Computed values

K2CuAsCl6 in Fm-3m, lattice fixed to that of K2CuSbCl6 by DFT-PBEsol (remark: without LO-TO splitting) => highest Γ-point phonon frequency 243 cm⁻¹
GeSb2S4 in R3m by PET-MAD-S 1.6 (machine-learned potential) (remark: doubtful: it includes the strain energy of another functional's geometry) => formation enthalpy -0.2 eV/atom
Ru2RhPt in P3m1, uniaxial [1-100] strain of -3.6%, laterally clamped by DFT-PBE (remark: doubtful: the k-mesh, or the interpolation on it, may be too coarse) => DOS within ~0.2 eV of E_F 1.147 states/eV per atom
CdZnO2 in P-4m2 by MACE-MPA-0 (machine-learned potential) => elastic modulus C44 38.17 GPa, VRH Poisson's ratio 0.387, polycrystalline longitudinal sound velocity 4.907 km/s, transverse acoustic velocity v_T in polycrystalline form 2.110 km/s, Debye temperature from elastic wave velocities 290.9 K